First-principles data

ZrTiO4 in P-421m
functional: DFT-LDA
remark: doubtful: it includes the strain energy of another functional's geometry
formation energy: -3.56 eV atom⁻¹
experiment: ZrTiO4 (Pbcn): formation enthalpy = -2024.1 kJ/mol (298 K)

orthorhombic Co$_{12}$MoTaTi$_{2}$ in Fmm2, no. 42
functional: PET-OMat-S (machine-learned potential)
formation energy: -0.17 eV atom⁻¹

rhombohedral Ni$_{3}$PdSc$_{4}$ in R$\bar{3}$m, no. 166
functional: hybrid DFT (HSE06)
remark: doubtful: it includes the strain energy of another functional's geometry
formation energy: -0.63 eV atom⁻¹

Pd4PtTe in C2/m
functional: DFT (PBEsol)
formation energy: -0.17 eV atom⁻¹

Cd8SeTe7 in R3m
functional: DFT (r2SCAN)
formation energy: -0.58 eV atom⁻¹

monoclinic V$_{2}$Nb$_{2}$C$_{3}$ in C2/m, no. 12
functional: PET-OMat-S (machine-learned potential)
formation energy: -0.58 eV atom⁻¹

As7P in P1
functional: DFT (PBEsol)
remark: doubtful: it includes the strain energy of another functional's geometry
formation energy: 0.07 eV atom⁻¹

ScAl5N6 in P31m
functional: hybrid DFT (HSE06)
formation energy: -1.53 eV atom⁻¹